When NbVS$_4$Br$_4$ [#5] is calculated with hybrid DFT (HSE06), the calculated energy band gap is 2.2 eV.

When WOCl$_4$ [#75] is calculated with hybrid DFT (HSE06), the calculated energy band gap is 2.8 eV.

When SrAl$_2$Te$_4$ [#97] is calculated with hybrid DFT (HSE06), the calculated energy band gap is 2.1 eV.

We ran hybrid DFT (HSE06) on CaFeO$_2$ [#113] and found that its calculated energy band gap is 2.4 eV.